Simulation summary

When gaseous BCl2(NC4H8)⁻ (doublet, anion of: dichloro(pyrrolidino)borane) is calculated with ωB97X-D3(BJ) (remark: the ion is at best metastable), the Hirshfeld charge on B is -0.10 e, the charge on each chlorine atom by Hirshfeld partitioning is -0.28 e, the Hirshfeld charge on the pyrrolidino ligand is -0.34 e, the spin population (Hirshfeld) of the boron atom is 0.61, the Hirshfeld spin population ρ_spin of each Cl is 0.10 and the Hirshfeld spin population on the pyrrolidino ligand is 0.19.